{"compound": "wurtzite aluminum nitride", "system": "(Ga(Al) + N(i)) complex, charge -3, atom: Ga with 4 N at 1.93 to 1.97 Å, part of the defect", "method": "PBEsol ΔSCF on r2SCAN geometries", "remark": "such values missed their lab check, which had only other elements", "ΔEB(Ga 2p) relative to Ga_Al (q = 0) [eV]": -1.45}